r²SCAN run on Sc2MnVO6 [R3, No. 146] finished: computed band gap = 0.0 eV
r²SCAN run on MnPtCu2 [P4/mmm, No. 123] finished: volume = 13 Å³ per atom
PBEsol+D3 run on Mg2Cd2S3Se [R3m, No. 160] finished: mean electron mass = 0.17 electron masses
PBEsol run on HfV3O6 [R-3, No. 148] finished: energy of formation = -2.7 eV per atom